| compound | symmetry | theory | longitudinal sound velocity vl (polycrystalline) [km/s] | speed of sound (shear waves, polycrystal) [km/s] | Debye temperature derived from elastic moduli [K] |
|---|---|---|---|---|---|
| CrRu3 | #221 | MACE-MPA-0 (machine-learned potential) | 6.522 | 3.683 | 511.6 |